According to DFT-HSE06, YAl2 (P6/mmm) (remark: doubtful) has a density of states N(E) averaged over approximately E$_{F}$ ± 0.2 eV of 0.361 states/eV per atom.
At the optB88-vdW level, NbTaMo4 (Cmm2) shows a density of states N(E) averaged over approximately E$_{F}$ ± 0.2 eV of 0.556 states/eV per atom.
According to r²SCAN+rVV10, OsPd$_{5}$ (Cmmm, #65) has a density of states N(E) averaged over approximately E$_{F}$ ± 0.2 eV of 1.114 states/eV per atom.
At the DFT (LDA) level, CrB-type vanadium monoboride (Cmcm, #63) shows a density of states N(E) averaged over approximately E$_{F}$ ± 0.2 eV of 0.298 states/eV per atom and a mean magnitude of the group velocity on the Fermi surface of 4.058 10⁵ m/s.